Relaxed structures from a DFT study of the gas-phase insertion TaH3Cp2 + GeH2 → TaH2(GeH3)Cp2

They can include metastable forms and fragments. Learned potentials proposed many of the starting structures.

A free molecule (10 C, 1 Ge, 15 H and 1 Ta atoms, singlet), relaxed in ωB97X-D3(BJ):
27
pbc="F F F"
Ta 0.004 -0.029 0.006
C 0.526 1.619 1.643
H -0.209 2.323 2.025
C 1.403 1.842 0.54
H 1.428 2.734 -0.082
C 2.23 0.701 0.405
H 3.002 0.557 -0.349
C 1.889 -0.22 1.443
H 2.356 -1.188 1.618
C 0.849 0.351 2.215
H 0.381 -0.088 3.093
C -1.353 -1.306 -1.482
H -2.409 -1.088 -1.62
C -0.282 -0.775 -2.259
H -0.381 -0.073 -3.083
C 0.927 -1.325 -1.766
H 1.925 -1.114 -2.145
C 0.603 -2.224 -0.703
H 1.314 -2.816 -0.129
C -0.802 -2.224 -0.539
H -1.367 -2.82 0.174
Ge -2.244 1.342 0.2
H -3.181 1.063 1.413
H -2.021 2.88 0.281
H -3.181 1.175 -1.03
H -0.294 1.315 -1.081
H -1.114 -0.614 1.214

The reactants' complex (10 C, 1 Ge, 15 H and 1 Ta atoms, singlet), relaxed in ωB97X-D3(BJ):
27
pbc="F F F"
Ta 0.189 0.239 -0.194
C -1.997 1.17 -0.197
H -2.725 0.877 -0.951
C -1.812 0.55 1.077
H -2.344 -0.317 1.464
C -0.805 1.27 1.762
H -0.426 1.051 2.758
C -0.33 2.3 0.908
H 0.455 3.015 1.146
C -1.091 2.257 -0.298
H -1.01 2.952 -1.13
C 1.53 -1.194 -1.567
H 2.593 -1.002 -1.697
C 0.477 -0.684 -2.383
H 0.596 -0.058 -3.264
C -0.749 -1.172 -1.86
H -1.738 -0.971 -2.266
C -0.456 -2 -0.734
H -1.175 -2.52 -0.102
C 0.949 -2.032 -0.578
H 1.496 -2.572 0.192
H 1.768 1.009 -0.1
H 1.315 -0.152 1.203
H 0.701 1.364 -1.397
Ge 0.869 -1.317 2.51
H 1.396 -0.16 3.469
H 2.323 -1.904 2.23
